First-principles data

compound  case  theory  chlorine–silicon bond length [Å]  H···acceptor distance of the hydrogen bond accepted from N [Å]  height along the surface normal, measured from the adsorbate-free slab's topmost heavy atom [Å]
Si(100)-(2×1):H,NH2 with one of each on every dimer and all NH2 along the same edge of the row  Cl atom (bonded to Si; accepting an H bond from N) of intact adsorbed SiHCl3, coverage 0.85 per nm²  r2SCAN+rVV10  2.16  2.49  2.6